DFT results

Calculations on V7WO16 (space group Cm) with r2SCAN+U yield a magnetic moment of 0.38 μB/atom.
Calculations on rhombohedral FeScAlVN4 (space group R3m) with r²SCAN (remark: the magnetic order is undecided) yield a magnetic moment of 0.00 μB/atom.
With r²SCAN, we obtain for monoclinic BP3N6 (space group C2) a magnetic moment of 0.00 μB/atom.
Calculations on monoclinic BiRuO4 (space group P21/c) with r²SCAN yield a magnetic moment of 0.00 μB/atom.
Calculations on tetragonal Ni2Pd9AlTe2 (space group P4/mmm) with r²SCAN (remark: the magnetic order is undecided) yield a magnetic moment of 0.17 μB/atom.
Calculations on monoclinic Bi2ZnZrO6 (space group P21) with r2SCAN+rVV10 yield a magnetic moment of 0.00 μB/atom.
Calculations on La3Os3O11 (space group Pn-3) with r²SCAN (remark: the magnetic order is undecided) yield a magnetic moment of 0.06 μB/atom.
With r²SCAN, we obtain for tetragonal Ti2SiO6 (space group I-4) a magnetic moment of 0.00 μB/atom.
Calculations on trigonal CuScS2 (space group P3m1) with r²SCAN yield a magnetic moment of 0.00 μB/atom.
With r²SCAN, we obtain for orthorhombic PtTi2O6 (space group Pnc2) a magnetic moment of 0.00 μB/atom.
With r2SCAN+U, we obtain for orthorhombic Al3MoO6 (space group Pna21) a magnetic moment of 0.00 μB/atom.
With r²SCAN, we obtain for CuGaSi2 (space group I4/mmm) a magnetic moment of 0.00 μB/atom.
Calculations on BeMnAl2O6 (space group I41/amd) with HSE06 yield a magnetic moment of 0.00 μB/atom.
With r²SCAN, we obtain for orthorhombic manganese gallium nitride (Mn3GaN) (space group Cmcm) a magnetic moment of 0.58 μB/atom.
With r²SCAN, we obtain for trigonal KTi(CN2)2 (space group P-3m1) (remark: the magnetic order is undecided) a magnetic moment of 0.12 μB/atom.
Calculations on NdW2O7 (space group I4/mmm) with r²SCAN (remark: 4f moments left out) yield a magnetic moment of 0.00 μB/atom.
With r2SCAN+rVV10, we obtain for orthorhombic YMoSbO7 (space group P212121) a magnetic moment of 0.00 μB/atom.
Calculations on NbVMoAu (space group P4/nmm) with PBEsol yield a magnetic moment of 0.00 μB/atom.
Calculations on triclinic YRuBO5 (space group P-1) with r²SCAN yield a magnetic moment of 0.00 μB/atom.
With r2SCAN+D4, we obtain for hexagonal Hf2SeBr2 (space group P63/mmc) a magnetic moment of 0.00 μB/atom.
With r2SCAN+U, we obtain for orthorhombic CuMg2NiO4 (space group Imma) a magnetic moment of 0.38 μB/atom.
Calculations on FeCuAsI (space group P4/nmm) with r2SCAN+rVV10 yield a magnetic moment of 0.00 μB/atom.
With r2SCAN+rVV10, we obtain for orthorhombic silver copper sulfide (AgCuS) (space group Cmcm) a magnetic moment of 0.00 μB/atom.
With r²SCAN, we obtain for monoclinic Be2GeON2 (space group Cc) a magnetic moment of 0.00 μB/atom.